First-principles data

| formula | symmetry | case | theory | remark | surface energy per unit area [J/m2] |
|---|---|---|---|---|---|
| L1₂-ordered Pd₃Ag | - | (100) slab | r2SCAN | - | 1.59 |
| Fe5GeSi2 | Cmcm | (011) surface | r2SCAN | - | 1.71 |
| TiFeSi₂ | Pbam | (021) slab | r2SCAN | - | 2.01 |
| Na6(BO4)(BO3) | P-1 | (1-10) surface | r2SCAN | perhaps lowered by a distortion | 0.50 |
| Pb2Pa2O7 | Fd-3m | (411) surface | r2SCAN | - | 0.85 |
| Y₂Zn₆Th₂O₆S₇ | P4̄m2 | (100) slab | r2SCAN | - | 0.75 |
| Cu7Ag | Pmmm | (110) surface | r2SCAN | - | 1.40 |
| ReGeSb | P4/nmm | (001) slab | PBEsol | - | 0.74 |
| Ca8Ga12O25(O2) | R3m | (12-32) surface | r2SCAN | may be polar | 1.40 |
| Zr₂ZnGa₅ | I4/mmm | (001) slab | r2SCAN | - | 1.25 |
| Co₉Ge₂Si | Immm | (112) slab | r2SCAN | - | 2.03 |
| ordered BiSe₀.₅S₁.₅ | Cmc2₁ | (130) slab | r2SCAN+rVV10 | - | 0.47 |